First-principles data

Sr5AgAu2 (I4/mcm) by r2SCAN meta-GGA → heat of formation -0.5 eV atom⁻¹
Ca2Pt6GeP (Pmmn, no. 59) by r2SCAN meta-GGA → heat of formation -0.8 eV atom⁻¹
AuSn4P2 (C2/m, no. 12) by r2SCAN+rVV10 → heat of formation 0.0 eV atom⁻¹
NiRhZnGa (F-43m, no. 216) by r2SCAN meta-GGA → heat of formation -0.5 eV atom⁻¹
InTa2S6 (P-3m1, no. 164) by r2SCAN meta-GGA → heat of formation -1.0 eV atom⁻¹
Na2LiZnCl5 (Cmc21, no. 36) by r2SCAN meta-GGA → heat of formation -1.8 eV atom⁻¹
Ca2CrPt4Ge3 (P-4m2, no. 115) by r2SCAN meta-GGA → heat of formation -0.8 eV atom⁻¹
maricite NaMnPO4 (Pnma, no. 62) by r2SCAN+U → heat of formation -2.5 eV atom⁻¹
CsAuCl2 (R-3m, no. 166) by r2SCAN+rVV10 → heat of formation -1.2 eV atom⁻¹
Ca3Mg2Cu2As4 (P-3m1, no. 164) by r2SCAN meta-GGA → heat of formation -1.0 eV atom⁻¹
Ca2Rh3GaSi4 (P-4m2, no. 115) by r2SCAN meta-GGA → heat of formation -0.8 eV atom⁻¹
TaNi14Sn (P4/mmm, no. 123) by r2SCAN meta-GGA → heat of formation -0.1 eV atom⁻¹
Rb2UI4Br2 (C2/m, no. 12) by r2SCAN+U → heat of formation -1.6 eV atom⁻¹
SrCaPdAg (Amm2, no. 38) by r2SCAN meta-GGA → heat of formation -0.5 eV atom⁻¹
C40 VSi2 (P6422) by r2SCAN meta-GGA → heat of formation -0.5 eV atom⁻¹; vs observed: formation enthalpy -30 kcal/mol (298 K)
PdBe12 (I4/mmm, no. 139) by r2SCAN meta-GGA → heat of formation -0.1 eV atom⁻¹